compound  symmetry  case  theory  theoretical band gap [eV]
HgBe3S3Te  R3m  -  HSE06  0.0
Al5N2P2As  Imm2  keeping the Ga5N2P2As lattice  r2SCANh  1.9